[r2SCAN meta-GGA] anti-CdI2-type Ti2O: r2SCAN square-wire resistivity ρ (w = 8 nm, T = 300 K, any SOC correction included) = 22.6 μΩ·cm, Drude momentum relaxation time of electrons at 300 K in r2SCAN, with any spin-orbit coupling correction included = 17.4 fs, Ziman resistivity ρe-ph at T = 77 K (r²SCAN plus SOC correction, if any) = 1.15 μΩ·cm, unscreened plasma frequency (r2SCAN, spin-orbit corrected where applicable) = 3.80 eV, temperature coefficient of the phonon-limited resistivity at 300 K (r2SCAN, with any spin-orbit correction) = 0.435 % per K, ratio of the resistivity along the least conductive direction to that along the most conductive = 2.23
[r2SCAN meta-GGA] triclinic Na2Mg3Mo4O16 in P1: ΔEf = -2.4 eV per atom
[r2SCAN+rVV10] CePd5Ag2 in I4/mmm: bulk modulus = 148 GPa
[HSE06 hybrid DFT] Cd2OS in I-42d: calculated band gap Eg = 1.3 eV
[r2SCAN+rVV10] monoclinic Ba2Ag2Sn in C2/c, (3 1 -1) surface plane: workfunction = 2.9 eV
[strained cells' stresses (r2SCAN+rVV10)] tetragonal Al2TeSe2 in I41md: longitudinal modulus used as AMSET input = 55 GPa
[the Boltzmann equation for a metal (r2SCAN, scaled by Ziman's formula, with PBEsol's spin-orbit correction)] Th2PbC in R-3m: Ziman resistivity ρe-ph at T = 77 K (r²SCAN plus SOC correction, if any) = 12.10 μΩ·cm
[r2SCAN meta-GGA] cubic Er4PtCd in F-43m: mean atomic volume = 26 Å3/atom
[r2SCAN meta-GGA] orthorhombic CaLaNi in Cmcm: magnetization M = 0.0 μB/atom
[r2SCAN meta-GGA] tetragonal Ag2FeSnSe4 in I-42m: crystal density = 5.58 g/cm³, formation energy with respect to competing phases = 22 meV/atom, cohesion energy = 3.28 eV per atom
[DFT (PBEsol)] trigonal La3Te2S in P-3m1: bulk modulus = 69 GPa
[HSE06 hybrid DFT] monoclinic Gd2ZrO5 in P21/c: calculated Eg^dir = 5.48 eV